crystal & space group & case & functional & remark & E$_{surf}$ [J/m2] \\
\hline
orthorhombic Ga$_{5}$NP$_{4}$ & Imm2 & (1 0 0) surface, slab thickness = 5.6 Å & PET-OMAD-S (machine-learned potential) & - & 0.90 \\
hexagonal PdNiGe (palladium nickel germanide) & P$\bar{6}$2m & (10$\bar{1}$0) surface, slab thickness = 16.1 Å & r²SCAN+rVV10 & doubtful: it includes the strain energy of another functional's geometry & 1.92 \\
monoclinic Rh$_{3}$NiB$_{2}$ (rhodium nickel boride) & C2/m & (1 0 0) surface, slab thickness = 5.5 Å & N12 & doubtful: it includes the strain energy of another functional's geometry & 2.44 \\
tetragonal CaMnSb$_{2}$ (calcium manganese antimonide) & P4/nmm & (1 0 0) surface, slab thickness = 10.7 Å & HISS & not the ground state; doubtful: it includes the strain energy of another functional's geometry & 0.98 \\
rhombohedral Ga$_{3}$AlN$_{4}$ (gallium aluminum nitride) & R3m & (11$\bar{2}$0) surface, slab thickness = 4.7 Å & SevenNet-l3i5 (machine-learned potential) & - & 1.83 \\
cubic intermetallic CuAuSn & F$\bar{4}$3m & (1 1 0) surface, slab thickness = 4.3 Å & PET-MAD-S 1.6 (machine-learned potential) & - & 0.87 \\
hexagonal intermetallic SrIn$_{5}$ & P6/mmm & (11$\bar{2}$0) surface, slab thickness = 10.3 Å & PET-MAD-S 1.6 (machine-learned potential) & - & 0.53 \\
tetragonal intermetallic MgZr$_{2}$Rh & P4mm & (1 1 0) surface, slab thickness = 9.1 Å & PET-OMAD-S (machine-learned potential) & - & 1.50 \\
trigonal Al$_{4}$AsPSb$_{2}$ & P3m1 & (11$\bar{2}$0) surface, slab thickness = 6.2 Å & optB88-vdW & doubtful: it includes the strain energy of another functional's geometry & 0.69 \\
tetragonal YbNi$_{2}$Ge$_{2}$ (ytterbium nickel germanide) & I4/mmm & (1 0 0) surface, slab thickness = 6.0 Å & GGA-PBEsol & - & 1.56 \\
trigonal LiZrSe$_{2}$ (lithium zirconium selenide) & P$\bar{3}$m1 & (11$\bar{2}$0) surface, slab thickness = 11.0 Å & r²SCAN+SOC & doubtful: it includes the strain energy of another functional's geometry & 0.72 \\
PdCo2Ge2 & P4/mbm & (100) surface, 6.8 Å film & CHGNet 0.3.0 (machine-learned potential) & - & 1.01 \\
Al6PAs5 & C2 & (100) surface, 17.9 Å film & HISS & doubtful: it includes the strain energy of another functional's geometry & 0.90 \\
tetragonal intermetallic SrMg$_{2}$Zn$_{2}$ & I4/mmm & (1 0 0) surface, slab thickness = 13.3 Å & TM & doubtful: it includes the strain energy of another functional's geometry & 0.90 \\
tetragonal intermetallic LaPdCuSn$_{2}$ & P4/nmm & (1 0 0) surface, slab thickness = 9.0 Å & rev-vdW-DF2 & doubtful: it includes the strain energy of another functional's geometry & 1.02 \\
tetragonal intermetallic SrY$_{4}$Rh$_{5}$ & P4/mmm & (1 1 0) surface, slab thickness = 4.8 Å & GGA-PBEsol & - & 1.16 \\
SrAgAl2Si & Imm2 & (010) surface, 6.6 Å film & HSE & doubtful: it includes the strain energy of another functional's geometry & 0.93 \\
tetragonal Sc$_{2}$S (scandium sulfide) & P4/nmm & (1 1 0) surface, slab thickness = 10.2 Å & SevenNet-l3i5 (machine-learned potential) & - & 0.70 \\
orthorhombic intermetallic Mg$_{2}$Pd$_{5}$Al & Pbam & (1 0 0) surface, slab thickness = 13.5 Å & r²SCAN+SOC & doubtful: it includes the strain energy of another functional's geometry & 1.64 \\
Ti4CN3 & P2/c & (010) surface, 12.0 Å film & GGA-PBEsol & - & 3.01 \\
tetragonal intermetallic AgIn$_{4}$ & I4/m & (1 0 0) surface, slab thickness = 3.4 Å & r²SCAN & doubtful: it includes the strain energy of another functional's geometry & 0.52 \\
rhombohedral Cd$_{2}$Hg$_{3}$S$_{2}$Te$_{3}$ & R3m & (11$\bar{2}$0) surface, slab thickness = 8.8 Å & HISS & doubtful: it includes the strain energy of another functional's geometry & 0.15 \\
monoclinic intermetallic Li$_{8}$Pb$_{3}$ & C2/m & (1 1 0) surface, slab thickness = 12.1 Å & r²SCAN & - & 0.73 \\
monoclinic C$_{2}$N$_{2}$Ti$_{5}$V$_{3}$ & Cm & (0 1 0) surface, slab thickness = 6.8 Å & r²SCAN+rVV10 & - & 2.71 \\